1. clean Al(111), ordered monolayer of the sulfonic acid C8H18O3S (R-SO3H → RSO3* + ½ H2, R = octyl), 4.84 molecules/nm², 1 per cell: rev-vdW-DF2 (remark: this kind of calculation missed its lab check; such changes were mostly too negative; a thicker slab binds a little more weakly) work function shift ΔΦ on coating -1.96 eV
2. unfunctionalized GaN(10-10), ordered monolayer of the alcohol C18H38O (R-OH → RO* + H*, R = octadecyl, H* on a surface anion), 4.06 molecules/nm², 2 per cell: optB88-vdW on rev-vdW-DF2 geometries (remark: this kind of calculation missed its lab check; such changes were mostly too negative) coating-induced vacuum level shift without band bending -0.35 eV
3. unfunctionalized RuAl(110), ordered monolayer of the carboxylic acid C9H18O2 (R-COOH → RCOO* + ½ H2, R = octyl), 3.19 molecules/nm², 2 per cell: rev-vdW-DF2 (remark: this kind of calculation missed its lab check; r2SCAN+rVV10's magnetism here may be an artefact; such changes were mostly too negative) work function shift ΔΦ on coating -1.28 eV
4. bare rutile TiO2(110), ordered monolayer of the thiol C2H6S (R-SH → RS* + H*, R = ethyl, H* on a surface anion), 3.49 molecules per nm², 2 per cell: rev-vdW-DF2 (remark: this kind of calculation missed its lab check; sensitive to the slab's thickness; such changes were mostly too negative; protons moved, so the layer isn't quite the equation's product) coating-induced vacuum level shift without band bending -1.29 eV
5. bare Pt(111), ordered monolayer of the amine C10H6F17N (R-NH2 → RNH2*, R = 1H,1H,2H,2H-perfluorodecyl), 3.75 molecules per nm², 1 per cell: r2SCAN+rVV10 on rev-vdW-DF2 geometries (remark: this kind of calculation missed its lab check; such changes were mostly too negative) work function shift ΔΦ on coating -2.12 eV
6. wurtzite ZnO, clean (10-10) surface, ordered monolayer of the sulfonic acid C18H38O3S (R-SO3H → RSO3* + H*, R = octadecyl, H* on a surface anion), 2.39 molecules/nm², 2 per cell: rev-vdW-DF2 (remark: this kind of calculation missed its lab check; such changes were mostly too negative) coating-induced vacuum level shift without band bending -0.25 eV
7. bare Mo(110), ordered monolayer of the alcohol C4H10O (R-OH → RO* + ½ H2, R = butyl), 4.09 molecules per nm², 2 per cell: BEEF-vdW on rev-vdW-DF2 geometries (remark: this kind of calculation missed its lab check; such changes were mostly too negative) work function shift ΔΦ on coating -1.85 eV
8. bare WC(0001), ending in W, ordered monolayer of the thiol C6H6S (R-SH → RS* + ½ H2, R = phenyl), 3.9 molecules/nm², 2 per cell: rev-vdW-DF2 (remark: this kind of calculation missed its lab check; such changes were mostly too negative; a ring has leant over, and binds through its carbons) work function shift ΔΦ on coating -1.95 eV
9. unfunctionalized ZrN(100), ordered monolayer of the carboxylic acid C9H18O2 (R-COOH → RCOO* + ½ H2, R = octyl), 4.77 molecules/nm², 1 per cell: r2SCAN+rVV10 on rev-vdW-DF2 geometries (remark: this kind of calculation missed its lab check; such changes were mostly too negative) work function shift ΔΦ on coating 0.25 eV
10. bare m-HfO$_{2}$(-111) surface, ordered monolayer of the thiol C6HF5S (R-SH → RS* + H*, R = pentafluorophenyl, H* on a surface anion), 3.44 molecules/nm², 3 per cell: BEEF-vdW on rev-vdW-DF2 geometries (remark: this kind of calculation missed its lab check; such changes were mostly too negative; protons moved, so the layer isn't quite the equation's product) coating-induced vacuum level shift without band bending 0.56 eV
11. bare tetragonal SrTiO3(001), SrO-ended, ordered monolayer of the phosphonic acid C10H6F17O3P (R-PO(OH)2 → RPO3H* + H*, R = 1H,1H,2H,2H-perfluorodecyl, H* on a surface anion), 2.2 molecules/nm², 2 per cell: rev-vdW-DF2 (remark: this kind of calculation missed its lab check; such changes were mostly too negative; protons moved, so the layer isn't quite the equation's product; includes a rearrangement of the surface) coating-induced vacuum level shift without band bending 2.39 eV
12. clean Ta(110), ordered monolayer of the phosphonic acid C11H23O3P (R-PO(OH)2 → RPO3H* + ½ H2, R = undec-10-enyl), 4.35 molecules/nm², 1 per cell: r2SCAN+rVV10 on rev-vdW-DF2 geometries (remark: this kind of calculation missed its lab check; such changes were mostly too negative) work function shift ΔΦ on coating -2.41 eV
13. clean Ni(111), ordered monolayer of the carboxylic acid C9H18O2 (R-COOH → RCOO* + ½ H2, R = octyl), 4.81 molecules/nm², 1 per cell: rev-vdW-DF2 (remark: this kind of calculation missed its lab check; such changes were mostly too negative) work function shift ΔΦ on coating -1.54 eV
14. clean W(110), ordered monolayer of the phosphonic acid C11H23O3P (R-PO(OH)2 → RPO3H* + ½ H2, R = undec-10-enyl), 3.54 molecules/nm², 1 per cell: optB88-vdW on rev-vdW-DF2 geometries (remark: this kind of calculation missed its lab check; such changes were mostly too negative; noisy by about 0.05 eV) work function shift ΔΦ on coating -1.96 eV
15. adsorbate-free β-phase Ga$_{2}$O$_{3}$(010), ordered monolayer of the amine C8H19N (R-NH2 → RNH2*, R = octyl), 2.91 molecules/nm², 2 per cell: r2SCAN+rVV10 on rev-vdW-DF2 geometries (remark: this kind of calculation missed its lab check; such changes were mostly too negative; includes a rearrangement of the surface) coating-induced vacuum level shift without band bending -1.64 eV